Relaxed structures from a DFT study of interstitial H in amorphous In-Si oxide (In:Si = 14:1)

They can include metastable forms and reference structures, such as a clean host or a free molecule. Learned potentials proposed many of the starting structures, and made any amorphous part.

A periodic cell (HIn56O92Si4, charge +1), relaxed in HSE06:
153
Lattice="12.577 0 0 0 12.577 0 0 0 12.577" pbc="T T T"
In 10.939 0.384 0.027
Si 6.319 4.675 0.023
In 0.171 3.448 0.164
In 4.143 12.2 0.396
O 7.199 1.622 0.595
O 2.17 3.268 0.587
O 4.887 4.227 0.64
O 3.233 6.74 0.634
O 7.737 8.618 0.643
O 1.173 8.72 0.621
In 8.976 2.78 0.672
O 11.347 7.297 0.716
In 3.184 9.016 0.674
O 7.421 11.366 0.729
O 12.317 11.478 0.773
In 11.788 9.422 0.874
O 2.467 11.065 0.934
O 12.109 1.75 1.027
O 7.586 4.399 0.951
In 1.048 6.741 1.011
O 4.291 1.636 1.062
O 0.216 4.95 1.595
In 10.71 5.472 1.715
In 6.066 9.972 1.686
O 9.715 0.878 1.793
O 9.909 10.2 1.854
In 4.14 5.629 2.104
O 8.966 6.417 2.291
O 5.062 11.873 2.287
In 6.004 1.427 2.36
In 2.713 2.35 2.405
O 9.776 3.666 2.416
O 4.453 8.822 2.411
In 8.563 11.861 2.438
In 8.852 8.414 2.477
In 1.042 11.377 2.525
In 11.175 2 2.946
O 12.427 9.533 2.936
O 2.118 0.516 3.139
In 7.873 4.841 3.074
O 1.48 6.85 3.083
O 3.151 4.236 3.248
O 5.879 6.034 3.211
O 7.509 9.909 3.257
O 0.508 2.774 3.573
O 6.879 3.06 3.609
O 12.042 12.448 3.613
O 7.259 0.308 3.748
In 1.092 4.835 3.66
O 4.447 1.643 3.948
O 11.641 5.735 3.941
In 12.382 7.725 4.033
O 2.319 10.43 4.048
In 10.906 10.508 3.961
In 3.803 12.163 4.053
O 10.116 8.416 4.23
In 3.905 9.083 4.389
O 9.347 11.669 4.692
O 10.154 2.539 4.829
Si 5.607 6.503 4.772
In 0.723 1.014 4.916
In 8.288 1.669 4.921
O 4.051 7.038 4.875
O 8.551 5.532 5.018
In 5.211 3.16 5.109
O 5.089 10.75 5.079
In 7.369 10.798 5.162
O 6.559 7.674 5.344
O 5.777 5.123 5.635
In 10.563 5.067 5.556
O 1.675 5.234 5.744
In 8.738 7.684 5.826
O 0.858 8.089 5.781
O 11.823 10.427 5.836
O 2.392 12.38 5.844
O 1.641 2.555 6.051
In 1.387 10.371 6.056
O 6.935 2.519 6.31
O 11.965 0.779 6.556
Si 1.161 3.982 6.647
O 12.113 3.998 6.618
In 2.631 6.998 6.605
O 3.248 9.26 6.571
O 8.539 9.608 6.611
In 10.489 11.863 6.607
In 7.523 4.597 6.765
O 10.564 6.884 6.812
In 10.67 2.392 6.945
O 4.201 3.059 6.917
O 9.066 0.912 6.996
O 6.845 11.652 6.958
In 3.036 1.379 7.082
O 9.526 4.227 7.244
In 4.748 10.8 7.239
In 12.227 8.086 7.501
O 7.843 6.642 7.605
In 6.86 0.978 7.844
O 4.192 6.272 7.823
O 4.741 0.331 7.864
In 5.931 7.323 8.048
O 0.682 9.969 8.022
O 1.762 4.117 8.155
O 5.965 9.401 8.257
O 1.435 7.204 8.446
In 7.921 10.407 8.486
In 4.115 4.213 8.644
O 6.35 4.444 8.621
In 9.623 6.132 8.671
O 10.139 11.345 8.656
O 2.005 0.815 8.765
O 10.968 2.084 9.026
O 11.186 8.384 9.223
O 3.75 10.707 9.24
In 2.17 9.236 9.299
O 7.523 2.184 9.446
O 7.626 12.281 9.495
In 0.37 1.574 9.595
In 9.533 0.634 9.671
In 1.058 5.368 9.672
O 11.423 5.565 9.682
In 3.831 0.344 9.816
Si 7.282 3.74 9.768
O 8.72 4.469 9.841
In 11.644 10.378 9.751
O 4.202 2.476 9.997
O 5.741 7.502 10.148
O 3.154 5.027 10.409
In 5.246 9.709 10.423
In 10.608 3.733 10.471
O 7.503 9.63 10.536
O 0.307 3.405 10.635
O 9.157 7.002 10.576
O 12.127 0.01 10.734
O 0.859 10.034 10.711
O 3.285 8.452 10.9
In 11.121 7.35 11.108
O 6.49 3.924 11.18
In 4.154 6.595 11.242
H 1.262 7.525 11.234
O 5.305 12.261 11.199
O 0.727 6.719 11.329
O 9.774 1.996 11.448
In 7.427 7.538 11.422
O 9.347 12.06 11.544
In 7.239 0.215 11.648
O 2.665 0.505 11.576
O 10.725 9.492 11.621
In 3.708 2.871 11.918
In 1.204 11.672 11.851
In 8.806 10.143 12.17
O 6.057 6.264 12.388
O 10.714 4.314 12.48
O 4.91 9.934 12.491

A periodic cell (HIn56O92Si4, charge +1), relaxed in r2SCAN:
153
Lattice="12.577 0 0 0 12.577 0 0 0 12.577" pbc="T T T"
In 0.235 3.503 0.209
In 3.182 9.008 0.45
In 4.117 12.309 0.448
O 7.219 1.635 0.61
O 5.007 4.181 0.603
O 3.281 6.657 0.604
O 7.762 8.624 0.619
O 7.372 11.33 0.642
In 9.028 2.784 0.703
O 2.235 3.384 0.667
O 11.371 7.322 0.81
O 1.215 8.742 0.809
O 2.516 11.054 0.849
O 12.35 11.485 0.755
O 7.703 4.446 0.899
In 1.087 6.712 0.89
In 11.808 9.424 0.892
O 12.167 1.768 1.033
O 4.274 1.699 1.09
In 6.015 9.901 1.631
O 0.281 4.995 1.705
O 9.745 0.881 1.765
In 10.739 5.491 1.761
O 9.89 10.287 1.837
In 4.275 5.539 2.047
O 4.329 8.76 2.244
O 8.989 6.448 2.333
O 5.08 11.798 2.253
In 8.438 11.934 2.344
In 5.973 1.574 2.369
In 8.856 8.456 2.443
In 2.701 2.353 2.487
O 9.806 3.683 2.471
In 1.048 11.374 2.488
In 11.217 1.998 2.956
O 12.386 9.591 2.962
O 2.164 0.431 3.136
In 7.834 4.909 3.066
O 1.51 7.014 3.133
O 5.868 6.258 3.248
O 7.483 9.947 3.213
O 3.225 4.28 3.312
O 6.52 3.356 3.398
O 0.624 2.777 3.563
O 12.037 12.517 3.59
O 7.265 0.475 3.659
In 1.163 4.893 3.704
In 2.947 8.446 3.7
In 10.84 10.664 3.893
O 4.386 1.598 3.986
O 11.693 5.758 3.972
In 12.207 7.803 4.097
O 2.277 10.356 4.058
In 3.87 12.021 4.056
O 10.09 8.488 4.212
Si 5.553 6.608 4.835
O 9.295 11.803 4.771
In 0.78 1.002 4.923
O 10.234 2.489 4.868
O 8.551 5.557 5.012
O 3.982 7.123 4.966
In 8.482 1.346 5.107
In 5.183 3.209 5.056
In 7.276 10.699 5.173
O 5.118 10.8 5.191
In 10.57 5.012 5.538
O 6.511 7.715 5.54
O 5.743 5.191 5.653
O 0.922 8.136 5.733
O 11.811 10.428 5.737
O 1.751 5.254 5.771
In 8.749 7.663 5.828
O 2.399 12.32 5.852
O 1.72 2.566 6.055
In 1.364 10.375 6.091
O 7.016 2.49 6.19
O 12.07 0.755 6.602
O 12.19 4.013 6.623
O 8.583 9.603 6.551
Si 1.238 3.992 6.672
In 7.541 4.582 6.73
O 10.609 6.878 6.731
In 2.67 7.021 6.72
In 10.582 11.83 6.673
O 4.322 2.995 6.945
O 7.049 11.779 6.915
In 10.787 2.412 6.992
In 3.091 1.342 7.06
O 3.069 9.299 7.089
O 9.222 0.917 7.166
O 9.558 4.212 7.227
In 4.689 10.772 7.234
In 12.225 8.043 7.501
O 7.896 6.648 7.643
In 6.784 1.035 7.834
O 4.757 0.271 7.885
O 4.237 6.286 7.925
In 5.974 7.413 7.985
O 0.488 9.999 8.025
O 1.845 4.123 8.182
O 6.058 9.514 8.218
O 1.394 7.173 8.443
In 8.03 10.486 8.416
In 4.176 4.189 8.649
O 6.403 4.415 8.6
O 2.046 0.763 8.749
In 9.677 6.199 8.698
O 10.118 11.318 8.692
O 11.04 2.105 9.065
In 2.195 9.31 9.136
O 11.105 8.306 9.205
O 7.667 2.198 9.349
O 3.796 10.719 9.405
O 7.534 12.298 9.533
In 9.489 0.698 9.606
In 0.436 1.569 9.61
O 11.461 5.511 9.602
Si 7.374 3.738 9.73
In 1.087 5.352 9.741
O 8.782 4.5 9.835
In 11.651 10.32 9.764
In 3.844 0.333 9.853
O 4.307 2.425 9.994
O 5.691 7.659 10.125
In 5.529 9.965 10.37
In 10.665 3.751 10.489
O 3.257 4.918 10.483
O 7.673 9.628 10.463
O 0.395 3.385 10.675
O 9.235 6.952 10.682
O 0.937 10.029 10.677
O 12.153 12.575 10.722
O 2.86 8.136 10.88
O 6.58 3.822 11.149
In 11.242 7.278 11.136
H 1.974 7.688 11.052
In 4.26 6.553 11.218
O 5.306 12.165 11.269
O 0.708 6.611 11.373
In 7.457 7.577 11.367
O 9.786 2.032 11.451
O 9.375 12.089 11.513
O 2.648 0.625 11.597
O 10.793 9.471 11.623
In 7.26 0.25 11.65
In 1.231 11.696 11.802
In 3.671 2.951 11.874
In 8.875 10.161 12.16
O 6.14 6.213 12.28
O 5.025 9.58 12.335
O 10.805 4.353 12.511
Si 6.429 4.629 12.537
In 10.975 0.415 12.572

A periodic cell (HIn56O92Si4, charge +1), relaxed in HSE06:
153
Lattice="12.577 0 0 0 12.577 0 0 0 12.577" pbc="T T T"
In 0.226 3.608 0.165
O 4.995 4.19 0.549
In 3.186 9.031 0.455
In 4.09 12.34 0.464
O 7.129 1.567 0.628
O 2.205 3.362 0.629
O 3.292 6.673 0.609
O 7.789 8.652 0.614
O 7.391 11.322 0.621
In 8.885 2.681 0.796
O 1.218 8.763 0.772
O 2.506 11.067 0.837
O 12.346 11.535 0.767
O 7.666 4.424 0.922
In 1.098 6.744 0.91
O 11.381 7.384 0.898
In 11.817 9.466 0.868
O 12.092 1.913 1.011
O 4.243 1.713 1.134
In 6.024 9.906 1.613
O 0.291 5.03 1.726
O 9.734 0.86 1.772
In 10.738 5.514 1.755
O 9.895 10.306 1.863
In 4.258 5.504 2.019
O 4.327 8.804 2.242
O 5.075 11.802 2.246
O 8.974 6.45 2.331
In 8.437 11.908 2.332
In 5.938 1.523 2.421
O 9.851 3.687 2.367
In 8.884 8.467 2.43
In 2.643 2.362 2.47
In 1.058 11.378 2.493
In 11.222 2.01 2.95
O 12.392 9.614 2.948
O 2.181 0.428 3.141
In 7.803 4.93 3.073
O 1.512 7.044 3.136
O 3.169 4.281 3.246
O 7.477 9.941 3.206
O 5.83 6.211 3.253
O 6.566 3.31 3.414
O 0.631 2.773 3.572
O 12.061 12.535 3.577
O 7.291 0.432 3.669
In 1.151 4.904 3.704
In 2.972 8.439 3.695
In 10.858 10.689 3.887
O 4.413 1.568 4.032
O 11.695 5.778 3.987
In 12.212 7.825 4.079
O 2.289 10.336 4.067
In 3.863 12.009 4.069
O 10.097 8.49 4.208
O 10.225 2.4 4.83
Si 5.53 6.551 4.845
O 9.325 11.773 4.821
In 0.782 1.002 4.928
O 8.558 5.57 5.005
O 3.97 7.097 4.966
In 5.266 3.124 5.109
In 8.502 1.268 5.15
In 7.271 10.716 5.162
O 5.12 10.825 5.223
O 5.754 5.128 5.64
In 10.59 5.061 5.566
O 6.484 7.648 5.559
O 0.893 8.111 5.745
O 11.846 10.483 5.712
O 1.757 5.244 5.759
In 8.734 7.655 5.811
O 2.385 12.302 5.864
O 1.743 2.558 6.053
In 1.352 10.335 6.091
O 7.06 2.451 6.221
O 8.49 9.563 6.54
O 12.098 0.778 6.618
O 12.206 3.998 6.596
Si 1.252 3.982 6.66
In 7.572 4.587 6.735
O 10.588 6.894 6.74
In 2.677 6.997 6.722
In 10.64 11.838 6.699
O 7.113 11.841 6.879
In 10.797 2.412 6.978
O 4.351 2.938 6.977
In 3.079 1.32 7.07
O 9.567 4.159 7.144
O 3.039 9.3 7.1
O 9.289 0.892 7.207
In 4.64 10.755 7.242
In 12.245 7.956 7.533
O 7.906 6.644 7.654
O 4.747 0.237 7.903
In 6.749 1.037 7.862
O 4.275 6.277 7.882
In 5.988 7.427 7.971
O 0.441 9.914 8.023
O 1.861 4.134 8.163
O 6.036 9.532 8.21
O 1.425 7.145 8.441
In 8.001 10.508 8.379
In 4.193 4.181 8.643
O 6.419 4.374 8.58
In 9.69 6.316 8.744
O 10.125 11.255 8.693
O 2.044 0.797 8.77
O 11.012 2.1 9.087
In 2.169 9.316 9.146
O 11.105 8.162 9.246
O 7.692 2.184 9.366
O 3.778 10.706 9.414
O 11.47 5.479 9.526
O 7.518 12.294 9.52
In 9.487 0.675 9.562
In 0.422 1.591 9.615
Si 7.409 3.737 9.711
In 1.092 5.344 9.733
O 8.806 4.516 9.754
In 11.596 10.161 9.764
In 3.83 0.329 9.864
O 4.314 2.417 10.019
O 5.694 7.663 10.114
In 5.51 9.954 10.366
In 10.654 3.775 10.477
O 3.288 4.939 10.452
O 7.657 9.65 10.451
O 0.409 3.401 10.648
O 0.904 10.09 10.641
O 9.209 6.948 10.735
O 12.164 0.101 10.788
O 2.841 8.143 10.878
O 6.642 3.836 11.14
H 1.969 7.683 11.062
In 4.255 6.572 11.215
In 11.212 7.007 11.282
O 5.279 12.147 11.286
O 0.736 6.587 11.388
In 7.439 7.613 11.384
O 9.353 12.184 11.492
In 7.224 0.228 11.632
O 2.655 0.612 11.603
O 9.81 2.182 11.582
O 10.761 9.482 11.638
In 1.203 11.721 11.799
In 3.659 2.945 11.875
In 8.879 10.2 12.12
O 11.023 4.819 12.301
O 6.146 6.217 12.261
O 5.04 9.53 12.326
Si 6.43 4.638 12.516
In 10.981 0.495 12.564

A periodic cell (HIn56O92Si4, charge -1), relaxed in r2SCAN:
153
Lattice="12.577 0 0 0 12.577 0 0 0 12.577" pbc="T T T"
In 10.909 0.438 0.043
In 0.222 3.488 0.177
In 3.128 9.019 0.342
In 4.191 12.174 0.44
O 7.188 1.723 0.545
O 3.238 6.623 0.523
O 2.218 3.285 0.628
O 5.001 4.134 0.577
O 7.675 8.611 0.638
In 9.014 2.829 0.675
O 7.346 11.364 0.716
O 1.179 8.749 0.844
O 12.294 11.489 0.825
O 7.686 4.507 0.868
In 1.087 6.71 0.853
O 11.354 7.329 0.872
In 11.758 9.44 0.934
O 2.466 11.068 0.905
O 4.282 1.606 1.11
O 12.069 1.83 1.085
O 9.677 0.91 1.746
O 0.275 4.983 1.669
In 5.989 9.85 1.679
In 10.74 5.479 1.765
O 9.829 10.233 1.785
In 4.308 5.582 1.979
O 4.294 8.621 2.132
In 5.996 1.639 2.333
O 8.997 6.459 2.348
O 5.033 11.703 2.327
In 8.416 11.949 2.412
In 2.735 2.355 2.476
O 9.752 3.713 2.491
In 8.84 8.458 2.462
In 1.026 11.367 2.527
In 11.132 1.982 3
O 12.334 9.621 3.031
In 7.838 4.91 3.058
O 1.467 7.017 3.112
O 2.16 0.437 3.17
O 3.194 4.329 3.199
O 5.871 6.288 3.248
O 6.408 3.459 3.326
O 7.362 9.754 3.272
O 0.598 2.804 3.534
O 7.216 0.584 3.631
In 2.939 8.413 3.621
O 12.032 12.523 3.626
In 1.165 4.891 3.653
O 11.682 5.755 3.941
O 4.369 1.609 4.002
In 12.196 7.792 4.079
O 2.291 10.312 4.066
In 10.85 10.694 4.057
In 3.884 12.021 4.085
O 10.092 8.5 4.269
O 9.107 11.647 4.455
In 0.858 1.072 4.84
Si 5.519 6.571 4.834
O 10.139 2.289 4.867
O 3.956 7.108 4.935
O 8.554 5.592 5.007
In 5.284 3.128 5.092
In 7.189 10.627 5.181
In 8.468 1.003 5.32
O 5.078 10.772 5.279
In 10.594 5.087 5.546
O 5.728 5.15 5.639
O 6.448 7.664 5.609
O 1.777 5.308 5.72
O 0.876 8.105 5.742
In 8.736 7.677 5.829
O 11.896 10.591 5.839
O 1.937 2.672 5.895
O 2.448 12.254 5.888
In 1.411 10.272 6.103
O 7.121 2.506 6.201
O 12.258 4.02 6.507
O 12.375 1.056 6.607
Si 1.308 4.008 6.589
O 8.392 9.57 6.579
O 7.278 12.147 6.619
In 7.58 4.584 6.71
O 10.615 6.906 6.732
In 2.691 7.003 6.725
In 10.816 2.456 6.923
In 3.072 1.342 7.044
O 4.503 2.852 7.035
O 3.041 9.187 7.125
O 9.574 0.759 7.243
O 9.605 4.22 7.175
In 11.245 11.958 7.219
In 4.506 10.728 7.279
O 7.937 6.652 7.635
In 12.27 7.92 7.566
In 6.598 1.127 7.849
O 4.723 0.2 7.857
O 4.273 6.279 7.899
In 6.007 7.443 7.913
O 1.891 4.117 8.107
O 0.512 9.831 8.066
O 6.014 9.587 8.206
In 7.986 10.547 8.421
O 1.437 7.089 8.492
In 4.195 4.177 8.638
O 6.416 4.457 8.56
In 9.69 6.25 8.732
H 12.318 12.148 8.701
O 2.111 0.897 8.785
O 10.011 11.144 8.837
O 11.004 2.144 9.038
O 7.66 2.245 9.277
O 11.109 8.196 9.254
In 2.164 9.204 9.277
O 3.716 10.755 9.369
O 7.476 12.351 9.428
In 9.436 0.71 9.547
In 0.353 1.482 9.537
O 11.461 5.455 9.527
Si 7.382 3.779 9.689
O 8.799 4.517 9.775
In 1.089 5.276 9.751
In 11.614 10.223 9.829
In 3.851 0.333 9.856
O 4.38 2.43 9.998
O 5.8 7.557 10.049
O 3.231 4.908 10.426
In 5.352 9.794 10.38
In 10.665 3.731 10.463
O 7.56 9.648 10.519
O 0.386 3.335 10.644
O 9.228 6.907 10.747
O 0.902 10.073 10.745
O 3.341 8.43 10.836
O 12.174 0.161 10.955
O 6.595 3.898 11.104
In 4.197 6.566 11.12
In 11.224 7.208 11.212
O 5.334 12.283 11.229
O 9.714 2.043 11.413
O 0.583 6.405 11.43
In 7.45 7.567 11.385
O 9.315 12.094 11.498
O 2.711 0.59 11.629
In 7.263 0.253 11.658
O 10.736 9.425 11.656
In 3.69 2.821 11.891
In 1.202 11.755 11.886
In 8.815 10.171 12.202
O 6.051 6.236 12.299
O 4.93 9.967 12.428
O 10.753 4.346 12.5
Si 6.399 4.652 12.513

A periodic cell (HIn56O92Si4, charge -1), relaxed in HSE06:
153
Lattice="12.577 0 0 0 12.577 0 0 0 12.577" pbc="T T T"
In 10.916 0.452 0.043
In 0.217 3.495 0.183
In 3.119 9.047 0.339
In 4.2 12.17 0.449
O 3.238 6.618 0.528
O 7.211 1.715 0.567
O 2.203 3.224 0.629
O 4.999 4.132 0.557
O 7.67 8.611 0.626
In 9.021 2.835 0.677
O 7.359 11.359 0.722
In 1.086 6.721 0.838
O 1.171 8.751 0.818
O 12.296 11.492 0.823
O 7.673 4.501 0.872
O 11.349 7.334 0.867
In 11.754 9.446 0.931
O 2.457 11.082 0.906
O 4.294 1.598 1.141
O 12.034 1.863 1.093
O 9.687 0.905 1.74
O 0.274 5.001 1.659
In 5.988 9.855 1.671
In 10.735 5.485 1.755
O 9.816 10.21 1.758
In 4.295 5.554 1.966
O 4.277 8.652 2.112
In 6.016 1.653 2.345
O 8.994 6.463 2.349
O 5.016 11.682 2.33
In 8.435 11.954 2.398
In 2.733 2.345 2.492
O 9.751 3.721 2.485
In 8.833 8.46 2.463
In 1.026 11.371 2.53
In 11.127 1.977 3.001
O 12.321 9.63 3.028
In 7.847 4.908 3.059
O 1.464 7.03 3.108
O 2.162 0.435 3.188
O 3.155 4.328 3.162
O 5.83 6.27 3.243
O 6.432 3.453 3.349
O 7.338 9.717 3.274
O 0.59 2.802 3.542
O 7.233 0.576 3.614
In 1.149 4.893 3.646
In 2.949 8.408 3.607
O 12.048 12.515 3.626
O 11.682 5.77 3.948
O 4.385 1.611 4.006
In 12.204 7.801 4.069
O 2.289 10.296 4.07
In 10.866 10.697 4.087
In 3.885 12.024 4.09
O 10.095 8.497 4.273
O 9.103 11.616 4.423
In 0.849 1.073 4.846
Si 5.505 6.551 4.833
O 10.134 2.211 4.855
O 3.95 7.113 4.937
O 8.562 5.6 5.008
In 5.309 3.099 5.116
In 7.186 10.616 5.168
In 8.47 0.975 5.314
O 5.085 10.804 5.299
O 5.734 5.128 5.625
In 10.605 5.128 5.566
O 6.442 7.635 5.606
O 1.765 5.304 5.714
O 0.856 8.106 5.747
In 8.729 7.672 5.83
O 1.92 2.664 5.906
O 11.915 10.631 5.854
O 2.453 12.255 5.896
In 1.415 10.264 6.102
O 7.121 2.489 6.215
O 12.243 4.014 6.477
O 12.375 1.061 6.61
Si 1.292 4.006 6.582
O 8.357 9.554 6.577
O 7.297 12.149 6.586
In 7.582 4.581 6.705
In 2.69 7.001 6.725
O 10.604 6.916 6.758
In 10.809 2.446 6.908
O 4.461 2.871 7.03
In 3.061 1.343 7.055
O 9.6 4.197 7.131
O 3.038 9.207 7.135
O 9.592 0.744 7.257
In 4.514 10.736 7.288
In 11.28 11.972 7.258
O 7.934 6.646 7.639
In 12.279 7.907 7.575
In 6.633 1.09 7.848
O 4.736 0.215 7.867
O 4.293 6.285 7.86
In 6.01 7.45 7.909
O 1.853 4.122 8.103
O 0.513 9.811 8.064
O 6.019 9.589 8.204
In 7.999 10.531 8.425
O 1.442 7.091 8.479
In 4.188 4.187 8.636
O 6.418 4.435 8.555
In 9.681 6.252 8.743
O 2.114 0.908 8.801
O 10.018 11.117 8.84
H 12.309 12.128 8.761
O 11.014 2.143 9.036
O 7.659 2.226 9.275
O 11.127 8.174 9.265
In 2.171 9.233 9.276
O 3.745 10.764 9.377
O 7.504 12.335 9.417
In 9.449 0.704 9.545
O 11.445 5.449 9.525
In 0.371 1.529 9.552
Si 7.387 3.761 9.678
O 8.803 4.502 9.747
In 1.082 5.293 9.748
In 11.613 10.183 9.818
In 3.869 0.348 9.861
O 4.335 2.458 10.023
O 5.788 7.579 10.051
O 3.219 4.978 10.367
In 5.358 9.781 10.378
In 10.663 3.729 10.463
O 7.559 9.648 10.523
O 0.379 3.365 10.657
O 9.215 6.91 10.741
O 0.903 10.125 10.716
O 3.325 8.443 10.844
O 12.225 0.255 11.001
O 6.624 3.874 11.103
In 4.187 6.585 11.125
In 11.208 7.198 11.221
O 5.352 12.351 11.254
O 9.711 2.05 11.416
O 0.561 6.408 11.428
In 7.443 7.571 11.383
O 9.322 12.099 11.504
O 2.742 0.567 11.636
In 7.283 0.254 11.679
O 10.738 9.423 11.654
In 3.697 2.762 11.932
In 1.201 11.772 11.89
In 8.82 10.169 12.202
O 6.056 6.218 12.257
O 4.923 9.993 12.415
O 10.748 4.355 12.496
Si 6.402 4.642 12.497

A periodic cell (HIn56O92Si4, charge -1), relaxed in r2SCAN:
153
Lattice="12.577 0 0 0 12.577 0 0 0 12.577" pbc="T T T"
Si 6.33 4.756 0.038
In 10.958 0.426 0.075
In 0.224 3.524 0.171
In 3.131 9.069 0.306
In 4.348 12.146 0.385
O 3.175 6.679 0.503
O 7.249 1.732 0.588
In 9.06 2.859 0.692
O 2.204 3.23 0.654
O 4.959 4.167 0.673
O 7.728 8.627 0.654
O 7.302 11.379 0.687
O 12.363 11.54 0.713
In 1.039 6.757 0.846
O 1.189 8.784 0.781
In 11.794 9.478 0.845
O 7.655 4.504 0.89
O 11.308 7.376 0.882
O 2.518 11.118 0.865
O 4.335 1.596 1.126
O 12.027 1.887 1.084
O 0.273 5.005 1.665
In 6.009 9.866 1.718
O 9.708 0.912 1.839
In 10.734 5.511 1.776
O 9.89 10.32 1.851
In 4.232 5.689 1.984
O 4.31 8.623 2.135
O 8.968 6.464 2.339
O 5.071 11.736 2.337
In 8.415 11.938 2.332
In 6.02 1.592 2.367
In 8.905 8.468 2.437
In 2.751 2.347 2.501
O 9.766 3.734 2.502
In 1.088 11.376 2.465
O 12.398 9.617 2.925
In 11.191 2.045 3.003
In 7.82 4.917 3.062
O 1.491 7.037 3.107
O 2.153 0.449 3.193
O 3.2 4.345 3.214
O 5.861 6.227 3.244
O 7.498 9.901 3.253
O 6.643 3.279 3.5
O 0.613 2.795 3.585
In 2.953 8.452 3.643
O 12.042 12.525 3.551
O 7.241 0.439 3.694
In 1.163 4.901 3.668
O 11.69 5.773 3.949
In 10.869 10.696 3.87
O 4.394 1.624 3.981
In 12.215 7.828 4.083
O 2.295 10.346 4.063
In 3.869 12.033 4.085
O 10.119 8.495 4.209
Si 5.533 6.58 4.825
O 9.295 11.789 4.785
In 0.778 0.986 4.914
O 10.214 2.531 4.88
O 3.966 7.111 4.928
O 8.554 5.555 5.006
In 8.468 1.381 5.082
In 5.215 3.164 5.109
In 7.275 10.701 5.19
O 5.116 10.792 5.206
In 10.576 4.998 5.514
O 6.492 7.677 5.542
O 5.739 5.166 5.64
O 1.737 5.245 5.745
O 0.905 8.114 5.744
O 11.854 10.424 5.71
In 8.755 7.639 5.802
O 2.4 12.31 5.888
O 1.673 2.538 6.075
In 1.392 10.346 6.126
O 7.019 2.463 6.254
O 12.015 0.721 6.541
O 8.534 9.55 6.536
O 12.17 4.007 6.593
In 10.555 11.782 6.641
Si 1.22 3.99 6.656
In 7.54 4.561 6.721
O 10.61 6.866 6.721
In 2.655 7.04 6.709
O 4.213 3.059 6.913
In 10.794 2.39 7.008
O 6.996 11.69 6.987
O 9.19 0.922 7.129
In 3.058 1.353 7.108
O 3.08 9.28 7.094
O 9.556 4.193 7.202
In 4.732 10.805 7.26
In 12.224 8.006 7.535
O 7.903 6.607 7.612
O 4.828 0.372 7.825
In 6.96 0.991 7.915
O 4.223 6.289 7.881
In 5.984 7.356 7.961
O 0.514 9.94 8.063
O 1.806 4.15 8.163
O 6.021 9.434 8.258
In 8.013 10.393 8.449
O 6.362 4.369 8.531
O 1.404 7.173 8.468
In 4.111 4.216 8.645
O 10.119 11.086 8.568
In 9.633 6.101 8.672
O 2.061 0.802 8.834
O 11.083 2.074 9.06
In 2.245 9.312 9.202
O 11.123 8.263 9.254
O 3.842 10.822 9.293
O 11.392 5.463 9.538
O 7.848 12.301 9.48
In 9.847 0.408 9.687
O 7.215 2.12 9.715
O 8.716 4.315 9.749
In 1.053 5.385 9.745
In 3.992 0.382 9.801
In 0.44 1.526 9.795
Si 7.217 3.731 9.771
In 11.706 10.258 9.797
O 4.263 2.518 10.007
O 5.846 7.416 10.102
O 3.161 5.003 10.418
In 5.371 9.78 10.384
In 10.633 3.715 10.469
O 7.583 9.569 10.497
O 11.793 12.35 10.46
O 0.327 3.486 10.656
O 9.178 6.808 10.694
O 1.043 10.165 10.73
O 3.429 8.501 10.781
O 6.431 4.206 11.111
In 4.187 6.59 11.144
O 5.504 12.237 11.124
In 11.151 7.234 11.165
O 0.513 6.485 11.426
In 7.452 7.499 11.444
In 7.354 0.458 11.515
O 9.813 1.984 11.46
O 2.979 0.537 11.619
O 10.701 9.438 11.631
H 0.708 1.179 11.667
O 9.339 12.087 11.663
In 1.287 11.888 11.805
In 3.711 2.79 11.95
In 8.755 10.185 12.165
O 4.969 9.973 12.443
O 10.698 4.36 12.513
O 5.983 6.356 12.537
